We ran r²SCAN on BLaSe₃ [Pna2₁] and found that its field gradient Vzz (La) is 6.85 ×10²¹ V/m², its field gradient's asymmetry (La) is 0.58, its quadrupole coupling size (La) is 34.1 MHz, its highest NQR line (La) is 7.06 MHz, its field gradient Vzz (B) is 2.36 ×10²¹ V/m² and its field gradient's asymmetry (B) is 0.09.

When Ag3ZrBr8 [R-3m] is calculated with r2SCAN+rVV10, the field gradient Vzz (Ag) is 1.76 ×10²¹ V/m², the field gradient's asymmetry (Ag) is 0.66, the field gradient Vzz (Zr) is -1.63 ×10²¹ V/m², the field gradient's asymmetry (Zr) is 0.00, the quadrupole coupling size (Zr) is 6.93 MHz and the highest NQR line (Zr) is 2.08 MHz.